Calculated properties

r2SCAN+U+rVV10 run on Mn2SnCl6 in P-31m finished: Vzz(Mn) = 0.22 ×10²¹ V/m², Mn quadrupolar asymmetry parameter ηQ = 0.00, absolute value of eQV_zz/h at the manganese nucleus = 1.72 MHz, max. NQR freq. (Mn) = 0.515 MHz, Vzz(Sn) = -0.34 ×10²¹ V/m², Sn quadrupolar asymmetry parameter ηQ = 0.00
DFT-r2SCAN run on La3CoSn7 in Amm2 finished: dNN(Co–Sn) = 2.49 Å, distance between nearest tin atoms = 2.95 Å, dNN(La–Sn) = 3.24 Å
DFT-HSE06 run on CdInICl2 in P21/m finished: calculated smallest direct gap = 3.09 eV, calculated energy gap including spin-orbit interaction = 2.78 eV, calculated SOC-corrected minimum direct gap = 3.03 eV
r2SCAN+U run on SrPb2PuO6 in C2/m finished: average atomic basin volume of strontium from Bader analysis = 17.4 Å³, average atomic basin volume of lead from Bader analysis = 24.7 Å³, average atomic basin volume of plutonium from Bader analysis = 13.9 Å³, average atomic basin volume of oxygen from Bader analysis = 15.1 Å³